Simulation summary

crystal, system, functional, remark, infrared band strength per cell for out-of-plane polarisation [km/mol]
α-cristobalite SiO₂(101) with a single-silanol density of 4.9 nm⁻², "band of the O-H stretch of OH bonded to Hf (one mode per cell) at the reacting site before the step O-HfCl2(OH)* + H2O → O-HfCl(OH)2* + HCl (earlier: HfCl4 binds at O-H and loses Cl as HCl, then H2O replaces the grafted group's Cl with OH, releasing HCl), simulation cell of 1.6 nm²", r2SCAN+rVV10, not checked against measurements, 23